monoclinic hafnium oxide, copper at an interstitial site ($\mathrm{Cu_{i}}$), charge 0, spin 1/2, about C1 symmetry, nucleus: O with 4 Hf at 2.09 to 2.30 Å and 1 Cu at 2.20 Å, 2.2 Å from the atom with the most spin
functional: hybrid DFT (HSE06)
remark: this charge is never the stable one
smallest-magnitude principal value of the ¹⁷O hyperfine tensor: -41.9 MHz
intermediate-magnitude principal value of the ¹⁷O hyperfine tensor: -42.0 MHz
¹⁷O A-tensor eigenvalue of largest magnitude: -73.3 MHz
core correction A$_{1c}$ to the ¹⁷O Fermi-contact hyperfine coupling: 7.79 MHz

α-quartz silica (space group P3$_2$21), technetium at the silicon position ($\mathrm{Tc_{Si}}$), charge +2, spin 1/2, about C2 symmetry, nucleus: O with 2 Si at 1.58 to 1.63 Å, 4.1 Å from the atom with the most spin, mean of 2 alike
functional: hybrid DFT (HSE06)
smallest-magnitude principal value of the ¹⁷O hyperfine tensor: -0.03 MHz
intermediate-magnitude principal value of the ¹⁷O hyperfine tensor: 0.05 MHz
¹⁷O A-tensor eigenvalue of largest magnitude: -2.63 MHz
core correction A$_{1c}$ to the ¹⁷O Fermi-contact hyperfine coupling: 0.55 MHz

theta-alumina, aluminum–oxygen divacancy ($\mathrm{V_{Al}}$–$\mathrm{V_{O}}$), charge +2, spin 3/2, on the Al site with 4 O at a mean 1.77 Å and the O site with 3 Al at a mean 1.83 Å, about Cs symmetry, nucleus: O with 3 Al at 1.75 to 1.85 Å, 2.65 Å from the atom with the most spin, mean of 2 alike
functional: hybrid DFT (HSE06)
remark: the ground state is unsure
smallest-magnitude principal value of the ¹⁷O hyperfine tensor: -0.57 MHz
intermediate-magnitude principal value of the ¹⁷O hyperfine tensor: -1.06 MHz
¹⁷O A-tensor eigenvalue of largest magnitude: -5.85 MHz
core correction A$_{1c}$ to the ¹⁷O Fermi-contact hyperfine coupling: 1.39 MHz

wurtzite ZnO (space group P63mc), Al on Zn's site next to a vacancy of Zn, charge 0, spin 1/2, about C1 symmetry, nucleus: O with 4 Zn at 1.97 to 1.99 Å, 3.0 Å from the atom with the most spin
functional: hybrid DFT (HSE06)
smallest-magnitude principal value of the ¹⁷O hyperfine tensor: 1.42 MHz
intermediate-magnitude principal value of the ¹⁷O hyperfine tensor: 1.49 MHz
¹⁷O A-tensor eigenvalue of largest magnitude: -14.7 MHz
core correction A$_{1c}$ to the ¹⁷O Fermi-contact hyperfine coupling: 4.45 MHz

hafnium silicate (space group I4$_1$/amd), nitrogen at the oxygen position ($\mathrm{N_{O}}$), charge +2, spin 1/2, about C1 symmetry, nucleus: O with 1 Si at 1.60 Å and 2 Hf at 2.14 to 2.31 Å, 2.8 Å from the atom with the most spin
functional: hybrid DFT (HSE06)
remark: a lower, rearranged state exists
smallest-magnitude principal value of the ¹⁷O hyperfine tensor: 0.88 MHz
intermediate-magnitude principal value of the ¹⁷O hyperfine tensor: 1.01 MHz
¹⁷O A-tensor eigenvalue of largest magnitude: -12.9 MHz
core correction A$_{1c}$ to the ¹⁷O Fermi-contact hyperfine coupling: 3.62 MHz

rutile titanium dioxide (space group P4$_2$/mnm), copper at the titanium position ($\mathrm{Cu_{Ti}}$), charge +2, spin 5/2, about C1 symmetry, nucleus: O with 3 Ti at 1.92 to 2.09 Å, 3.49 Å from the atom with the most spin, mean of 2 alike
functional: hybrid DFT (HSE06)
remark: a lower, rearranged state exists
smallest-magnitude principal value of the ¹⁷O hyperfine tensor: -0.36 MHz
intermediate-magnitude principal value of the ¹⁷O hyperfine tensor: -3.56 MHz
¹⁷O A-tensor eigenvalue of largest magnitude: -4.31 MHz
core correction A$_{1c}$ to the ¹⁷O Fermi-contact hyperfine coupling: 1.90 MHz

B1 magnesium oxide, carbon at the oxygen position ($\mathrm{C_{O}}$), charge +2, spin 1, about C2v symmetry, nucleus: O with 6 Mg at 2.09 to 2.16 Å, 2.78 Å from the atom with the most spin, mean of 4 alike
functional: hybrid DFT (HSE06)
remark: this charge is never the stable one
smallest-magnitude principal value of the ¹⁷O hyperfine tensor: -0.26 MHz
intermediate-magnitude principal value of the ¹⁷O hyperfine tensor: -0.35 MHz
¹⁷O A-tensor eigenvalue of largest magnitude: -7.37 MHz
core correction A$_{1c}$ to the ¹⁷O Fermi-contact hyperfine coupling: 1.72 MHz

IGZO (space group P2/m), chromium at the gallium position ($\mathrm{Cr_{Ga}}$), Ga and Zn ordered in rows, charge 0, spin 3/2, about Cs symmetry, nucleus: O with 1 Cr at 1.90 Å, 2 Zn at 1.98 Å and 1 Ga at 2.14 Å, 1.9 Å from the atom with the most spin
functional: hybrid DFT (HSE06)
smallest-magnitude principal value of the ¹⁷O hyperfine tensor: 1.44 MHz
intermediate-magnitude principal value of the ¹⁷O hyperfine tensor: -1.78 MHz
¹⁷O A-tensor eigenvalue of largest magnitude: 8.87 MHz
core correction A$_{1c}$ to the ¹⁷O Fermi-contact hyperfine coupling: 0.18 MHz